At the PBEsol level, dititanium oxide [P42/mnm] shows a density of states within about 0.2 eV of the Fermi energy of 0.631 states/eV per atom, a polarization-averaged intraband plasma energy of 3.996 eV, a free-carrier plasma energy in the ab plane of 3.993 eV, a ħω_p,c of 4.002 eV, an orientationally averaged ρλ figure of merit of 11.02 10⁻¹⁶ Ω m² and a product of resistivity and electron mean free path in the ab plane of 11.23 10⁻¹⁶ Ω m².